Calculated properties

With PBEsol, we obtain for WRuN (P4/nmm) a mean atomic volume of 11.3 Å3/atom. Calculations on delafossite CuRhO2 (R-3m) with PW91 yield an E_form of -0.67 eV atom⁻¹. Calculations on Sn3PbS4 (Pm-3m) with vdW-DF2 yield a mean atomic volume of 29.0 Å3/atom. With PBEsol, we obtain for rhombohedral Pt4Bi5P3 (R3) a mean density of states in a window of roughly ±0.4 eV centred on E_F of 0.303 states/eV per atom and a formation energy referenced to the Pa-3 phases of PtP2 and PtBi2 of 151.9 meV/atom. With r2SCAN, we obtain for B-site O (OB) (site 3 of 3) in omega-WB2 (1 in every 32 substituted) an a-axis lattice constant of 3.013 Å, a c of 14.13 Å, a mean dopant-site bond length (CN = 3) of 1.790 Å and a per-atom volume change ΔV/V_0 of 1.122 %. Calculations on a neutral Al vacancy defect (VAl) in trigonal ordered Ga0.5Al0.5As (P3m1) ((0001) biaxial strain ε = -0.8%, 36-atom cell, relative to the pure elements) with MACE-MPA-0 (machine-learned potential) yield a formation enthalpy of 3.02 eV. With r²SCAN+D4, we obtain for the (100) facet of orthorhombic ordered Hg0.2Zn0.8Se0.8Te0.2 (Imm2) (6.3 Å thick) an IP of 5.62 eV. With PBE+D3, we obtain for the (11-20) facet of rhombohedral ordered Ge0.75Si0.25 (R3m) (slab thickness 7.9 Å, H-passivated) a CBM depth below vacuum of 3.09 eV. Calculations on the (11-20) facet of trigonal Hg2ZnS2Se (P3m1) (10.4 Å thick) with r²SCAN+D3(BJ)-ATM yield an IP of 5.80 eV. With PBE, we obtain for Li2TaNbO6 (C2) an E_form of -2.63 eV atom⁻¹. With WC, we obtain for the (11-20) facet of rhombohedral PtTe (R-3m) (5.9 Å thick) a mean density of states in a window of roughly ±0.2 eV centred on E_F of 0.644 states/eV per atom. With LDA, we obtain for the (100) facet of monoclinic CdSiO3 (C2/m) (13.5 Å thick) a CBM depth below vacuum of 5.42 eV.